First-principles data

crystal & symmetry & method & remark & result \\
\hline
Ge1 Mg1 Se2 & No. 187 & rVV10 & - & near-Fermi-level density of states (DOS, window half-width ≈ 0.2 eV) 0.431 states/eV per atom \\
Ba2Fe2OS2F2 & I4/mmm & PBEsol & doubtful & net magnetic moment μ 0.84 Bohr magnetons per atom \\